Calculated properties

## regular Si-O bond near the interface of amorphous-SiO2-supported orthorhombic Hf0.5Zr0.5O2(100), 0.6 Å into the amorphous SiO2 from interface 1, total charge 0, reaction: among the atoms of Si-O + NH3, a step that breaks Hf-O, Hf-O and N-H and forms Hf-O and O-H
HISS results
remark: one path at one site in one model; a more direct path may be much lower; not checked against measurements
ΔE_TS vs. neutral site + NH3(g): 1.30 eV